optB88-vdW//r2SCAN+rVV10 gives the reaction Mo(CO)6 → Mo(CO)5* + CO at a full inhibitor layer of 1,2,4-triazole (bound by triazole + OH* → C2H2N3* + H2O; 3.4 per nm²) on a-SiO2 slab with 4.1 surface OH per nm² (1.45 nm² surface unit cell) (remark: not checked against measurements; one patch of a glass that a learned potential made; the slab has a lower form) an energy of the transition state with respect to the separated reactants of 0.96 eV, an activation energy Ea referenced to the adsorbed state of 1.70 eV, a ΔETS = ETS(with inhibitor) − ETS(without inhibitor), best site on each surface of 0.82 eV, a ΔE, separated reactants → adsorbed products of 0.76 eV and an overall energy change of reaction from isolated reactants to isolated products of 0.97 eV. rev-vdW-DF2 gives an adlayer of CH3C on Al/Ir-terminated IrAl(110) (1.02 nm² cell) (remark: at best metastable in rev-vdW-DF2; a forced packing, past saturation) a φ (coverage 11.7 nm⁻²) of 3.14 eV and a Bader net charge per adsorbed species (mean) at 11.7/nm² of -0.82 e. r2SCAN+rVV10 predicts that the short-circuited Ru/wz-ZnO/Ru heterostructure with all layers (0001)-oriented (8 cation planes thick, hcp Ru strained to fit the film, abrupt single-domain model) (remark: not checked against measurements) has a minimum principal strain of the electrode matched to the film (tensile positive) of 3.6 % and a max. principal electrode strain for lattice matching to the film (tensile > 0) of 3.6 %. r2SCAN predicts that an O atom (bonded to 1 In, 1 Ga and 1 Zn; to 1 Ga and 2 Zn without the defect; 3.98 Å from the defect) at interstitial H (charge +1; as a hydroxyl; nearest metals In at 2.6 Å, In at 2.6 Å, In at 2.7 Å, Ga at 2.8 Å and Ga at 2.8 Å) in low-density non-crystalline InGaZnO4 (mass density 5.53 g/cm³) (remark: such values missed their lab check; a learned potential made the glass; includes a lasting rearrangement of the glass) has a C_Q(¹⁷O) of 5.41 MHz and a η (EFG) of 0.73.